We ran GGA-PBE on B5AlN6 [R3] (+2% uniaxial strain along [0001], other dimensions held) and found that its calculated E$_{g}$ is 5.22 eV.
When trigonal Cr$_{3}$RuCN$_{3}$ [No. 156] is calculated with r²SCAN+rVV10, the enthalpy of formation is -0.21 eV atom⁻¹.
We ran EAM (force field) on WMo [Cmme] and found that its lowest ω$_{opt}$(Γ) (< 0 if imaginary) is 101.6 cm-1.
When tetragonal Cu$_{2}$InAlTe$_{4}$ [No. 82] (uniaxial [110] strain of +2.4%) is calculated with GGA-PBEsol, the CBM effective mass is 0.06 m₀.